DFT results

r²SCAN+rVV10 gives monoclinic BaPbV2O7 (P21/c) a density of 5.52 g/cm^3, an energy relative to competing phases of 17 meV/atom and a cohesive energy (E_coh) of 5.84 eV per atom. anisotropic Eliashberg theory in r²SCAN gives hexagonal Ti2MoC2N (P63/mmc) (spin-orbit: if heavy) a r2SCAN superconducting critical temperature from the anisotropic Eliashberg equations with any spin–orbit coupling (SOC) correction applied of 20.9 K. r²SCAN+rVV10 predicts that trigonal SrCd2As2 (P-3m1) has a formation energy per atom of -0.78 eV per atom. DFT (r2SCAN) gives the orthorhombic TbNiSi2 (110) surface (Cmcm) (nonmagnetic calculation) a workfunction of 3.26 eV. r²SCAN+rVV10 predicts that monoclinic TlGa5Te8 (P2) has a density of 5.69 g/cm^3 and a cohesive energy (E_coh) of 3.02 eV per atom. DFT (r2SCAN) gives the rhombohedral PtCu6 (21-37) surface (R-3m) a workfunction of 4.80 eV. DFT (r2SCAN) predicts that rhombohedral Co5Si9P (R3m) (spin-orbit: if heavy) has a 300 K resistivity of 8-nm-wide square nanowires from r2SCAN, corrected for spin-orbit interaction where applicable of 22.4 μΩ cm. DFT (r2SCAN) gives the (100) surface of Ca3MgNi8O16 (Pm) a surface formation energy of 1.35 J m-2. r²SCAN+rVV10 predicts that the hexagonal SrAgAs (10-13) surface (P63/mmc) has a surface formation energy of 0.97 J m-2. r²SCAN+rVV10 gives tetragonal BeCl2 (P42/nmc) (temperature: 300) a vdW-corrected r2SCAN phonon thermal conductivity κph in the direction of best heat conduction at 300 K of 26.8 W/m·K, an average lattice thermal conductivity κL at 300 K without isotope scattering (Boltzmann transport equation, r2SCAN) of 19.48 W/m·K, a 4ph scattering rate Γ_4ph normalised by the total rate for heat-carrying modes at 300 K (BTE with r2SCAN force constants) of 10.0 %, a mean free path above which phonons carry half of the heat at 300 K (Boltzmann transport, r²SCAN) of 25.6 nm, a phononic thermal conductivity κph parallel to the crystallographic a axis at 300 K from the BTE at the r2SCAN level of 26.83 W/m·K and a b-axis κl at T = 300 K obtained by solving the BTE with the r²SCAN functional of 26.83 W/m·K. DFT (r2SCAN) predicts that Ba3ZnTa2O9 (P-3m1) has a volume of 13.7 Å³/atom. a learned potential, on a structure that the potential relaxed and DFT didn't gives B5CN4 (R-3m) a mean atomic volume of the structure optimised with a machine-learned potential and not with DFT of 6.01 Å³/atom, a ΔEf with both energy and relaxation from an ML potential instead of DFT of -0.942 eV per atom and a MLIP energy above competing phases (MLIP-relaxed structure, no DFT relaxation) of 140 meV/atom. DFT (r2SCAN) predicts that tetragonal CaY3O2N2 (P4/mmm) has a lowest of the three principal plasma energies of 4.23 eV, a ratio of the second-largest to the largest principal plasma energy of 0.91, a solar absorptance of a flat surface of 49 %, a light transmittance τv of a layer of thickness 10 nm under daylight illumination of 95 %, a plasmonic quality factor −ε1/ε2 at 633 nm of 0.50 and a power reflection coefficient at 633 nm of 35 %. r²SCAN+U predicts that geikielite (MgTiO3) has a calculated direct band gap of 4.17 eV. As measured, it has a band gap of 3.7 eV (298 K). DFT (r2SCAN) predicts that orthorhombic LaTiO3 (Pnma) has a formation energy per atom of -3.50 eV per atom. optB86b-vdW predicts that tetragonal RuOCl4 (I4) has a calculated E_gap of 0.86 eV. Boltzmann equation in r²SCAN gives 2H-CuAlO2 (P63/mmc) (temperature: 300) an average lattice thermal conductivity at 300 K from the Boltzmann transport equation with r2SCAN of 64.24 W/m·K, a worst-direction phonon thermal conductivity kph at 300 K (Boltzmann transport, r2SCAN) of 55.78 W/m·K, a ratio of largest to smallest principal lattice thermal conductivity at 300 K from the phonon Boltzmann equation at the r²SCAN level of 1.46, a mean phonon Γ/ω at 300 K (r2SCAN BTE) of 1.90 % and a fraction of the phonon thermal conductivity carried by interband tunneling at 300 K (r2SCAN BTE) of 0.34 %. When CuAlO2 (delafossite, R-3m) is measured, the thermal conductivity is 3.5 W/(m K) (298 K, bulk material). a calculation of effective masses (r²SCAN on HSE06's structure, without spin-orbit coupling) predicts that orthorhombic Zn5BeSe4Br4 (P222) has an abs(Ec↑ − Ec↓) of 0.00 eV, an energy separation to the next conduction band at the CBM of 0.94 eV, a minimum splitting between the top two valence bands near the VBM of 0.00 eV, a smallest principal effective mass of holes of 0.62 m₀, a depth of the highest opposite-spin valence state below the valence band maximum of 0.00 eV and a separation ΔE between the top valence band and the next lower band at the hole band edge of 0.03 eV. r²SCAN+D4 predicts that monoclinic Li7I8 (Cm) has a volume of 28.8 Å³/atom. DFT (r2SCAN) gives tetragonal Li6Cr3Be2Si6F6 (I4/mmm) a formation energy per atom of -1.60 eV per atom. hybrid DFT (HSE06) gives trigonal CdGe2Se2 (P-3m1) a volume of 25.1 Å³/atom. r²SCAN+rVV10 gives rhombohedral GaSiPSe (R3m) a volume of 22.4 Å³/atom. DFT-LDA predicts that monoclinic Ir3Ge2Te (P21/c) has a shear modulus of 67 GPa and a modulus of elasticity of 180 GPa. DFT (r2SCAN) predicts that the tetragonal HfTaNi (100) surface (P4/mbm) (nonmagnetic calculation) has a surface formation energy of 2.50 J m-2. DFT (r2SCAN) gives HfSnGeO6 (Pna21) a volume of 11.0 Å³/atom. HSEsol predicts that c-BN has a magnetic moment of 0.00 μ_B/atom. DD-RSH-CAM with spin-orbit coupling predicts that orthorhombic Zn2BeTe2Se (Cmc21) has a calculated E_gap of 2.81 eV. r²SCAN+U predicts that monoclinic AlMoO3 (P21/m) (remark: without scattering by spins) has a κph,a (300 K, r2SCAN+U BTE) of 26.53 W/m·K, a b-axis lattice thermal conductivity κl at T = 300 K from Boltzmann transport theory at the r²SCAN+U level of 44.33 W/m·K, a c-axis lattice thermal conductivity at 300 K from the Boltzmann transport equation with r2SCAN+U of 16.71 W/m·K, a phonon thermal conductivity κph in the direction where it is highest, from the Boltzmann equation with r2SCAN+U at 300 K of 44.33 W/m·K and an average lattice thermal conductivity of the isotopically pure crystal at 300 K (BTE, r2SCAN+U) of 30.72 W/m·K. r²SCAN, with independent particles gives Ba4Pd3Si20 (Pm-3n) a film extinction coefficient at 365 nm of 2.70 and an optical constant n of the film at a wavelength of 365 nm of 3.34. r²SCAN+rVV10 predicts that the monoclinic Se8S (201) surface (C2) has a surface formation energy of 0.22 J m-2. perturbation theory (r²SCAN) predicts that 2H-WTe2 (temperature: 900, bands: hse06, carriers: electrons, doping: 19) has an optical dielectric constant (AMSET input) of 14.4. G0W0 from r²SCAN predicts that trigonal AuBi2 (P-3m1) has a τe at 2 eV (G₀W₀) of 6.9 fs, a λ_IMFP of electrons at an energy of 2 eV (G0W0) of 8.7 nm, a λ_IMFP of electrons at an energy of 5 eV (G0W0) of 1.8 nm, a hot-hole lifetime at 2 eV (G0W0) of 5.6 fs and a hot-hole inelastic mean free path λh at 2 eV from one-shot GW of 5.3 nm.